Calculated properties

When the reaction NBN* → BN* + N* on Ru(0001) is calculated with RPBE//rev-vdW-DF2, the reaction barrier measured from the adsorbed reactant is 1.20 eV.
When MoO2Cl2* → MoOCl2* + O* on Mo(110) precovered with 5.3 Cl/nm² (surface cell area 1.12 nm²) is calculated with RPBE//rev-vdW-DF2 (remark: the layer rearranges into a higher form than its reference, and a lower one may exist; an adsorbed state may be short-lived; it may split as it lands), the reaction barrier measured from the adsorbed reactant is 0.11 eV.
We ran RPBE//rev-vdW-DF2 on the reaction tmeda* → CH3N(CH2)CH2CH2N(CH3)CH3* + H* on Al/Co-terminated CoAl(110) (tmeda: tetramethylethylenediamine) (remark: the reactant is unbound in this method, so this means little) and found that its reaction barrier measured from the adsorbed reactant is 0.80 eV.
When the reaction AlH2(iPr-amd)* → AlH(iPr-amd)* + H* on Cu(111) (iPr-amd: N,N'-diisopropylacetamidinate) is calculated with RPBE//rev-vdW-DF2, the reaction barrier measured from the adsorbed reactant is 0.07 eV and the energy of the activated complex relative to the reactant in the gas phase is -0.42 eV.
When the reaction Ti(CH3)F3* → TiF3* + CH3* on Al-terminated Al3Ti(110) is calculated with optB88-vdW//rev-vdW-DF2 (remark: the same calculation in rev-vdW-DF2 missed its lab check), the reaction barrier measured from the adsorbed reactant is 0.95 eV.
When the reaction Ti(cyclo[CCHCHCHCH])(Cp)* → Ti(Cp)* + cyclo[CCHCHCHCH]* on Si-terminated C49-TiSi2(021) (axes a < c < b) is calculated with optB88-vdW//rev-vdW-DF2 (remark: the same calculation in rev-vdW-DF2 missed its lab check; the surface itself rearranges), the reaction barrier measured from the adsorbed reactant is 1.07 eV.
We ran r2SCAN+rVV10//rev-vdW-DF2 on *CH2C(CH2)OH → *CH2C(CH2)O + *H over Ir(111) (remark: the same calculation in rev-vdW-DF2 missed its lab check) and found that its reaction barrier measured from the adsorbed reactant is 0.41 eV.
When the dissociation of MoOI4* into MoI4* and O* on Si-terminated hexagonal MoSi2(10-11) is calculated with optB88-vdW//rev-vdW-DF2 (remark: the same calculation in rev-vdW-DF2 missed its lab check; the saddle has no imaginary mode on a rigid slab; further bonds break past the saddle), the reaction barrier measured from the adsorbed reactant is 0.26 eV and the energy of the activated complex relative to the reactant in the gas phase is -3.56 eV.
We ran optB88-vdW//rev-vdW-DF2 on the bond scission of adsorbed CH3NH2 that gives CH3* and NH2* on the Si-terminated (10-12) surface of NbSi2 (remark: the same calculation in rev-vdW-DF2 missed its lab check; the surface itself rearranges) and found that its reaction barrier measured from the adsorbed reactant is 1.64 eV.
We ran optB88-vdW//rev-vdW-DF2 on surface decomposition of CHNH* to HCN* + H* on the Si termination of Mo5Si3(110) (remark: the same calculation in rev-vdW-DF2 missed its lab check) and found that its reaction barrier measured from the adsorbed reactant is 1.33 eV.
When the reaction CH3CH* → CH2CH* + H* on Al-terminated Al3Ta(110) is calculated with RPBE//rev-vdW-DF2, the reaction barrier measured from the adsorbed reactant is 1.29 eV.
We ran rev-vdW-DF2 on the surface dissociation step TiNF2* + * → TiNF* + F* on N/Ti-terminated TiN(100) (remark: this method missed its lab check) and found that its reaction barrier measured from the adsorbed reactant is 2.03 eV.
We ran r2SCAN+rVV10//rev-vdW-DF2 on surface decomposition of MoBr2* to MoBr* + Br* on the Si termination of Mo3Si(110) (remark: the same calculation in rev-vdW-DF2 missed its lab check) and found that its reaction barrier measured from the adsorbed reactant is 0.45 eV.
When the reaction CH2CCH2* → CH2CCH* + H* on Al/Ir-terminated IrAl(110) is calculated with r2SCAN+rVV10//rev-vdW-DF2 (remark: the same calculation in rev-vdW-DF2 missed its lab check), the reaction barrier measured from the adsorbed reactant is 0.44 eV and the energy of the activated complex relative to the reactant in the gas phase is -1.57 eV.
When the reaction Ni(iPr-amd)2* → Ni(CH3CH(CH2)NC(CH3)NCH(CH3)CH3)(iPr-amd)* + H* on Al/Ni-terminated NiAl(110) precovered with 7.3 CH3 per nm² (1.64 nm² cell, iPr-amd: N,N'-diisopropylacetamidinate) is calculated with optB88-vdW//rev-vdW-DF2 (remark: the same calculation in rev-vdW-DF2 missed its lab check on clean surfaces' barriers), the reaction barrier measured from the adsorbed reactant is 1.90 eV and the energy of the activated complex relative to the reactant in the gas phase is 0.46 eV.
We ran r2SCAN+rVV10//rev-vdW-DF2 on the reaction CHNH2* → CNH2* + H* on Ni/Si-terminated NiSi(010) (axes b < a < c) (remark: the same calculation in rev-vdW-DF2 missed its lab check) and found that its reaction barrier measured from the adsorbed reactant is 1.29 eV.
When the reaction cyclo[C(CHCH)CCHCHCH]* → cyclo[C(CHC)CCHCHCH]* + H* on Rh(211) is calculated with optB88-vdW//rev-vdW-DF2 (remark: the same calculation in rev-vdW-DF2 missed its lab check), the reaction barrier measured from the adsorbed reactant is 0.67 eV.
When the surface reaction CHC_ads → CH_ads + C_ads over W(110) is calculated with optB88-vdW//rev-vdW-DF2 (remark: the same calculation in rev-vdW-DF2 missed its lab check), the reaction barrier measured from the adsorbed reactant is 1.34 eV.
We ran optB88-vdW//rev-vdW-DF2 on N–O bond breaking in NO* to yield N* and O* on Si-terminated PtSi(011) (crystal axes b < a < c) (remark: the same calculation in rev-vdW-DF2 missed its lab check) and found that its reaction barrier measured from the adsorbed reactant is 0.38 eV.
When the reaction AlCpCl* → AlCl* + (Cp)* on Al-terminated γ-TiAl(110) is calculated with rev-vdW-DF2 (remark: this method missed its lab check; the saddle has no imaginary mode on a rigid slab), the reaction barrier measured from the adsorbed reactant is 0.42 eV.
We ran optB88-vdW//rev-vdW-DF2 on amidinate ligand transfer to the Ni(111) surface (NiO(Me-amd)* → NiO* + Me-amd*) (Me-amd: N,N'-dimethylacetamidinate) (remark: the same calculation in rev-vdW-DF2 missed its lab check) and found that its reaction barrier measured from the adsorbed reactant is 0.75 eV.
We ran rev-vdW-DF2 on the surface dissociation step SiICH2CHCH2* + * → SiCH2CHCH2* + I* on Co/Si-terminated CoSi(100) (remark: this method missed its lab check) and found that its reaction barrier measured from the adsorbed reactant is 0.41 eV.
We ran RPBE//rev-vdW-DF2 on the elementary step SiCl3N(C(CH3)(NCH3))(CH3)* → SiCl3* + Me-amd* on the silicon-terminated (111) surface of NiSi2 (Me-amd: N,N'-dimethylacetamidinate) (remark: a lower, chelated state may have been missed; only an estimate, as no saddle converged; the reactant is unbound in this method, so this means little) and found that its reaction barrier measured from the adsorbed reactant is 1.15 eV.
When the elementary step H2_ads → 2 H_ads at the Si-terminated TaSi2(10-12) surface is calculated with optB88-vdW//rev-vdW-DF2 (remark: the same calculation in rev-vdW-DF2 missed its lab check; DFT didn't follow the whole path), the reaction barrier measured from the adsorbed reactant is 0.60 eV and the energy of the activated complex relative to the reactant in the gas phase is 0.53 eV.
We ran optB88-vdW//rev-vdW-DF2 on the splitting of surface-bound MoO(NH3)Cl4 into surface-bound MoO(NH3)Cl3 and one chlorine adatom on the (001) face of beta-Mo2N terminated by molybdenum and nitrogen (remark: the same calculation in rev-vdW-DF2 missed its lab check) and found that its reaction barrier measured from the adsorbed reactant is 0.58 eV.
We ran optB88-vdW//rev-vdW-DF2 on the reaction Ta(HN(CH3)2)(N(CH3)2)4N* → Ta(N(CH3)2)4N* + HN(CH3)2* on N-terminated ε-TaN(10-11) (remark: the same calculation in rev-vdW-DF2 missed its lab check) and found that its reaction barrier measured from the adsorbed reactant is 0.19 eV.
When the reaction SiCl2CH2CHCH2* → CH2CHCH2* + SiCl2* on Si-terminated IrSi(011) (axes b < a < c) is calculated with RPBE//rev-vdW-DF2, the reaction barrier measured from the adsorbed reactant is 0.78 eV.
When the surface dissociation step CCHCHCHC* + * → CCHCHCC* + H* on Al/Sc-terminated Al3Sc(111) is calculated with rev-vdW-DF2 (remark: this method missed its lab check; a much lower path may exist), the reaction barrier measured from the adsorbed reactant is 1.20 eV.
We ran rev-vdW-DF2 on dissociation of adsorbed CH3CCH2 into adsorbed CH2CCH2 and an adsorbed H atom on Ni-terminated δ-Ni2Si(100) (axes b < a < c) (remark: this method missed its lab check) and found that its reaction barrier measured from the adsorbed reactant is 0.87 eV.
We ran rev-vdW-DF2 on the reaction CH3N(C)CHCH(O)N(CH)CH3* → CH3N(C)CH(O)CHN(C)CH3* + H* on Co(0001) (remark: this method missed its lab check) and found that its reaction barrier measured from the adsorbed reactant is 0.16 eV.
We ran optB88-vdW//rev-vdW-DF2 on the reaction Hf(N(CH3)2)(NH3)* → Hf(N(CH3)2)* + NH3* on Hf/N-terminated HfN(100) (remark: the same calculation in rev-vdW-DF2 missed its lab check; the program warned about an electronic state) and found that its reaction barrier measured from the adsorbed reactant is 0.86 eV.